Computed values

Compound, Case, Method, Remark, Isotropic ¹⁷O hyperfine coupling a [MHz], Axial ¹⁷O hyperfine coupling b (A∥ = a + 2b) [MHz], Quadrupole coupling eQVzz/h of ¹⁷O [MHz], Net spin on the atom (in its Voronoi cell) [electrons]
monoclinic hafnium oxide, "Lu(Hf)-Al(Hf) complex, charge -1, spin 1/2, about C1 symmetry, nucleus: O with 1 Al at 1.89 Å, 1 Hf at 2.14 Å and 1 Lu at 2.57 Å, with the most spin", DD-PBE0 on HSE06 geometries, this charge is never the stable one, -52.3, -87.3, -9.51, 0.556